{"compound": "reaction of H2O2 with Zr(OH)3–OZr(OH)3 (model compound for ZrO2) in water that cleaves the Zr–O linkage but not the reagent's O–O bond", "system": "explicit solvation by 3 further H2O, 1 mol dm⁻³ etchant, mechanism in which the metal first coordinates the new ligand", "method": "ωB97M-V/C-PCM//B3LYP-D4", "remark": "this method missed its lab check; the change with temperature is unreliable; the metal has fewer neighbors than in many solids, so may react far more easily than its film; the metal may hold too few waters; ωB97M-V's barriers on metals are below measured ones; forms with a further bridge, which can be much lower, were left out", "log10 of the Eyring rate per bond in s⁻¹ (80 °C, 1 mol/L of etchant)": 4.7}
{"compound": "rutile germanium dioxide", "space_group": "#136", "system": "Ge-site Ga (Ga_Ge), charge 0, spin 1/2, about Cs symmetry, nucleus: Ge with 6 O at 1.83 to 2.00 Å, 2.0 Å from the atom with the most spin", "method": "HSE06 hybrid DFT", "remark": "the isotropic part lacks core polarization", "isotropic ⁷³Ge hyperfine coupling a [MHz]": 5.91, "axial ⁷³Ge hyperfine coupling b (A∥ = a + 2b) [MHz]": 0.18}
{"compound": "clean β-Ga2O3(010) surface", "system": "band of the rock of CH3 bonded to N (mixed with the antisymmetric deformation of CH3 bonded to N; the highest in wavenumber of 3 such; one mode per cell) at the reacting site after the step SiMe3(NMe2) → SiMe3* + NMe2*, slab model with a cell area of 1.4 nm²", "method": "r2SCAN+rVV10", "remark": "such values missed their lab check in r2SCAN+rVV10; the product may have lower forms", "harmonic wavenumber [cm-1]": 1244, "harmonic wavenumber with D in place of H [cm-1]": 1051}
{"compound": "vapor-phase ligand metathesis of Ni(CH2CHCH2)2 with Ga(CH3)3 giving Ni(CH2CHCH2)(CH3) and Ga(CH2CHCH2)(CH3)2", "method": "collision-limit rate theory on ωB97M-V//ωB97X-D3(BJ)", "remark": "not checked against measurements; no saddle was found, and the real rate may be far lower", "log10 of an upper bound on the reaction probability per collision (100 °C, high-pressure limit)": -18.0, "log10 of an upper bound on the reaction probability per collision (200 °C, high-pressure limit)": -13.7, "log10 of an upper bound on the reaction probability per collision (300 °C, high-pressure limit)": -11.0, "log10 of an upper bound on the reaction probability per collision (400 °C, high-pressure limit)": -9.0}
{"compound": "hexagonal gallium nitride", "system": "vacancy–Fe complex (V_Ga–Fe_Ga), total spin moment of 5 μB in the -1 charge state and 6 μB in the -2 charge state", "method": "DD-r2SCAN + one-dimensional multiphonon theory with HSE06 coupling", "remark": "may be a broken-symmetry spin state; the spin is unsure; from an extrapolated curve; other routes probably dominate; such values missed their lab check badly, and real capture can be far faster", "direct multiphonon capture cross-section at 300 K (hole capture at charge -2) [cm²]": 1.2e-22}
{"compound": "Ta", "space_group": "Im-3m", "system": "Cr on Ta's site at the ⟨100⟩ edge dislocation, Burgers vector ⟨100⟩, line along ⟨011⟩, glide plane (011), one defect per 9.3 Å of line", "method": "r2SCAN on PBEsol geometries", "remark": "this method missed its lab check", "binding energy to the dislocation (positive if they attract) [eV]": 1.24}
{"compound": "m-zirconia", "system": "Ti–F complex (Ti_Zr–F_O), charge +1, on the O site with 3 Zr at 2.05 to 2.16 Å, atom: O with 1 Ti at 1.88 Å and 2 Zr at 2.17 to 2.21 Å, 1.9 Å from the defect", "method": "r2SCAN ΔSCF", "remark": "such values missed their lab check", "core-level O 1s binding-energy shift (relative to the same site in the perfect crystal) [eV]": 0.33, "core-level O 1s binding-energy shift (relative to the mean over O's sites in the perfect crystal) [eV]": 0.11, "initial-state part of the O 1s shift (relative to the same site in the perfect crystal) [eV]": 0.58, "final-state (screening) part of the O 1s shift (relative to the same site in the perfect crystal) [eV]": -0.25}
{"compound": "indium gallium zinc oxide (ZnInGaO4)", "space_group": "#160", "system": "In-site vanadium, ordered structure, charge state +1, 1 unpaired electron, free-carrier scattering neglected, defect concentration 1 × 10²⁰ cm⁻³, 300 K, RTA", "method": "r2SCAN + T-matrix and Boltzmann transport", "remark": "this method missed its lab check on dopants that give free carriers; the defect's scattering is probably a little low; leaves out scattering by the defect's spin or reorientation; the change in the bonds probably reaches beyond the atoms calculated; the real, disordered material conducts heat much less well", "phonon frequency (below which 50% of the heat is carried) [THz]": 1.5, "phonon mean free path (below which 50% of the heat is carried) [nm]": 210}
{"compound": "reaction cyclo[CCCCHCHCH]* → CCHCHCHCC* on Si-terminated tetragonal WSi2(112) precovered with 14.5 Si per nm²", "system": "periodic surface cell of 1.24 square nanometres", "method": "r2SCAN+rVV10//rev-vdW-DF2", "remark": "the same calculation in rev-vdW-DF2 missed its lab check on clean surfaces' barriers; the surface itself rearranges; the layer rearranges into a lower form than its reference; the search may have missed a lower arrangement of the layer", "activation barrier from the adsorbed reactant [eV]": 2.45}
{"compound": "product complex of the gas-phase ligand exchange Ti(N(CH3)2)2Cl2 + Zn(C2H5)2 → Ti(N(CH3)2)2(C2H5)Cl + Zn(C2H5)Cl", "system": "spin multiplicity 1", "method": "PBE0-D3(BJ)//ωB97X-D3(BJ)", "remark": "not checked against measurements", "enthalpy at 298 K relative to the separated reactants [kJ/mol]": -48.3}
{"compound": "Si2N2O", "space_group": "Cmc21", "system": "Bi on Si's site, net spin 1 μB at charge -2 and 0 μB at charge -3, in a metastable form at charge -2", "method": "HSE06 hybrid DFT", "remark": "it has rearranged away from the named sites; one charge is never the lowest (negative U); the same atoms are lower as another defect", "mass-weighted displacement ΔQ between the charge states (-2/-3) [amu^½ Å]": 16.64, "largest displacement of an atom between the charge states (-2/-3) [Å]": 1.04}
{"compound": "PdF(CF3COCHCOCF3) + e⁻ → PdF + [CF3COCHCOCF3]⁺ (rearranged) + 2 e⁻, gas phase", "system": "hfac: hexafluoroacetylacetonato", "method": "PBE0-D3(BJ)//ωB97X-D3(BJ)", "remark": "not checked against measurements", "thermochemical threshold energy at 0 K [eV]": 12.90}
{"compound": "SiH2I2 + H2O2 → SiHI2OOH + H2 protolysis transition state in the gas phase", "system": "on the singlet surface", "method": "ωB97X-D3(BJ)", "H-H distance (forming bond) [Å]": 1.11, "H-H Mayer bond order (forming bond)": 0.35}
{"compound": "gaseous TaF5(AsH3)", "system": "name: (arsine)pentafluorotantalum", "method": "binary-encounter-Bethe (BEB) theory on G0W0 levels//ωB97X-D3(BJ)", "remark": "not checked against measurements", "peak total electron-impact ionization cross section [Å²]": 14.0, "electron energy at the peak of the ionization cross section [eV]": 100}
{"compound": "(101)-oriented alpha-cristobalite SiO2 with a silanol number of 4.9 OH/nm2 (all single silanols)", "system": "reaction O-AlMe(OiPr)* + H2O2 → O-Al(OMe)(OiPr)* + H2O (oxidant's insertion; following O-H* + AlMe2(OiPr) → O-AlMe(OiPr)* + CH4; the grafted Al is bonded to one O and one OH of the surface), computational cell spanning 1.63 nm^2", "method": "transition-state theory on RPBE//r2SCAN+rVV10", "remark": "not checked against measurements", "log10 of the rate of crossing the barrier in s⁻¹ (from the gas at 1 Torr, per free site, 100 °C)": -8.6, "log10 of the rate of crossing the barrier in s⁻¹ (from the gas at 1 Torr, per free site, 200 °C)": -6.2, "log10 of the rate of crossing the barrier in s⁻¹ (from the gas at 1 Torr, per free site, 300 °C)": -4.5, "log10 of the rate of crossing the barrier in s⁻¹ (from the gas at 1 Torr, per free site, 400 °C)": -3.4, "log10 of the rate constant of crossing the barrier in s⁻¹ (from the adsorbed state, 100 °C)": -1.2, "log10 of the rate constant of crossing the barrier in s⁻¹ (from the adsorbed state, 200 °C)": 2.1}
{"compound": "HfO2", "space_group": "Pca21", "system": "C on O's site, on the O site with 3 Hf neighbours at a mean 2.10 Å, net spin 1 μB at charge +1 and 0 μB at charge 0, in a metastable form at charge +1", "method": "HSE06 + one-dimensional multiphonon theory", "remark": "from an extrapolated curve; depends on where the coupling is taken; such values missed their lab check badly, and real capture can be far faster", "direct multiphonon capture cross-section at 300 K (hole capture at charge 0) [cm²]": 5.5e-23, "direct multiphonon capture cross-section at 150 K (hole capture at charge 0) [cm²]": 2.1e-24, "direct multiphonon capture cross-section at 450 K (hole capture at charge 0) [cm²]": 1.2e-21, "direct multiphonon capture coefficient at 300 K (hole capture at charge 0) [cm³/s]": 3.4e-16, "activation energy of the capture cross-section near 300 K (hole capture at charge 0) [eV]": 0.17}
{"compound": "CH3CH(CH3)NH2 on Al-terminated Ni2Al3(10-11)", "method": "rev-vdW-DF2", "shortest bond from adsorbate N to surface Al [Å]": 2.07, "C-C bond length within the adsorbate [Å]": 1.52, "C-N bond length within the adsorbate [Å]": 1.50}
{"compound": "rutile TiO2", "space_group": "P42/mnm", "system": "Pt on Ti's site, net spin 1 μB at charge -1 and 0 μB at charge -2", "method": "r2SCAN meta-GGA", "remark": "the spin is unsure; depends on the cell's size; such energies were too low in their lab check", "vertical photoionization energy (electron release from charge -2) [eV]": 0.40}
{"compound": "4H-silicon carbide", "space_group": "#186", "system": "F–Ge complex (F_i–Ge_Si), 4H polytype, charge -1, on the Si site with 4 C at 1.88 to 1.89 Å, atom: Ge with 4 C at 1.96 to 1.98 Å, part of the defect", "method": "HSE06 ΔSCF on r2SCAN geometries", "remark": "such values missed their lab check", "core-level Ge 2p binding-energy shift (relative to Ge on Si's site at charge 0) [eV]": -0.44}
{"compound": "gas-phase protolysis MoH(CH3O)Cp2 + CH3OH → Mo(CH3O)2Cp2 + H2", "method": "PW6B95-D3(BJ)//ωB97X-D3(BJ)", "remark": "the same calculation in ωB97M-V missed its lab check on activation energies", "activation enthalpy at 298 K (from separated reactants, singlet path) [kJ/mol]": 202.6}
{"compound": "clean (-111) facet of m-HfO2", "system": "reaction Hf(Me2amd)2* + H(Me2amd)(g) → Hf(Me2amd)3* + H* (on O) (Me2amd = N,N'-dimethylacetamidinate) at a top Hf atom (originally bonded to 6 O), in-plane supercell area: 1.31 nm2", "method": "HSE06-D3(BJ)//r2SCAN+rVV10", "remark": "not checked against measurements; a state may be metastable; crowded by its periodic images; the last uptake includes an O atom's return to its site", "reaction energy of the ligand's uptake [eV]": -0.05}
{"compound": "alpha-alumina", "system": "Al-site Mn (Mn_Al), charge +1, spin 3/2, about C3 symmetry, nucleus: Mn with 6 O at 1.87 to 1.92 Å, part of the defect and with the most spin", "method": "HSE06 hybrid DFT", "net spin on the atom (in its Voronoi cell) [electrons]": 2.945, "net s spin on the atom (in its PAW sphere) [electrons]": 0.016, "net p spin on the atom (in its PAW sphere) [electrons]": 0.033, "net d spin on the atom (in its PAW sphere) [electrons]": 2.907}
{"compound": "B at a subsurface interstitial site of Cu(100)", "system": "B coverage of 1.7 atoms/nm², most favorable site 2.15 to 4.3 Å beneath the surface", "method": "rev-vdW-DF2", "largest displacement of a host atom [Å]": 0.28, "strain energy of the host lattice [eV]": 0.60}
{"compound": "antimony telluride (Sb2Te3)", "space_group": "#166", "system": "tetradymite structure, (0001) shear plane, [1-100] shear direction, other stress components relaxed", "method": "r2SCAN+rVV10", "distance between the Sb-Te neighbours that the load stretches most (at 0% shear strain) [Å]": 3.005, "distance between the Sb-Te neighbours that the load stretches most (at 1.4% shear strain) [Å]": 3.004, "distance between the Sb-Te neighbours that the load stretches most (at 3.5% shear strain) [Å]": 3.007, "distance between the Sb-Te neighbours that the load stretches most (at 4.4% shear strain) [Å]": 3.006, "distance between the Sb-Te neighbours that the load stretches most (at 5.2% shear strain) [Å]": 3.007, "distance between the Sb-Te neighbours that the load stretches most (at 6.1% shear strain) [Å]": 3.006}